First-principles data

Calculations on Ta substituting for Nb (TaNb) (site 2 of 5) in Nb5CrCN5 in Pm (site fraction 1/10) with optB88-vdW (remark: not the ground state; doubtful: it includes the strain energy of another functional's geometry) yield a substitutional energy of -0.09 eV.
With r²SCAN, we obtain for Fe substituting for Mo in V7Mo in R-3m (1 in 4) a substitutional energy of 0.11 eV.
Calculations on S substituting for N (SN) (site 5 of 5) in Sc3In3Ga2N8 in C2/m (site fraction 1/24) with GGA-PBEsol yield a substitutional energy of 1.07 eV.
With GGA-PBEsol, we obtain for Au substituting for Zn (AuZn) (site 1 of 4) in Cd3HgZn4S8 in Pm (site fraction 1/8) a substitutional energy of 2.46 eV.
With GGA-PBEsol, we obtain for Ga substituting for Cd in MgCdHg2Te4 in P-42m (1 in 4) a substitutional energy of 0.85 eV.
Calculations on Pb substituting for Ga (PbGa) in TiRhPdGa in I-4m2 (site fraction 1/8) with optB86b-vdW (remark: doubtful: it includes the strain energy of another functional's geometry) yield a substitutional energy of 1.81 eV.
With PET-OMAD-S (machine-learned potential), we obtain for S substituting for Bi (SBi) in LiBaBi in P63/mmc (site fraction 1/8) a substitutional energy of -1.19 eV.
Calculations on Cu substituting for Ag (CuAg) in SrAgAl6 in P4/mmm (site fraction 1/4) with mBEEF (remark: doubtful: it includes the strain energy of another functional's geometry) yield a substitutional energy of -0.24 eV.